transition-state theory on rev-vdW-DF2//r2SCAN+rVV10 (no better than guessing on published processes) run on bare Cu(111) versus amorphous SiO2 with 4.1 OH per nm², initial uptake of tetrakis(ethylmethylamido)hafnium after the inhibitor butylphosphonic acid (100 Pa; a layer with a one-molecule gap in each cell wherever it stays), precursor at 10 Pa (remark: this method missed its lab check on sticking probabilities; first steps on ideal surfaces, not a film's selectivity; one patch of a glass that a learned potential made; the limits are for a further step that takes 1 s or no time; the slab has a lower form; this approach missed its lab check on selectivity; uptake on Cu(111) is rough; uptake on SiO2 may be too high) finished: lower limit of log10 of the uptake rate on Cu(111) over that on SiO2 (150 °C) = -47.5, lower limit of log10 of the uptake rate on Cu(111) over that on SiO2 (250 °C) = -40.3, lower limit of log10 of the uptake rate on Cu(111) over that on SiO2 (350 °C) = -35.3, upper limit of log10 of the uptake rate on Cu(111) over that on SiO2 (150 °C) = -25.6, upper limit of log10 of the uptake rate on Cu(111) over that on SiO2 (250 °C) = -22.6, upper limit of log10 of the uptake rate on Cu(111) over that on SiO2 (350 °C) = -20.5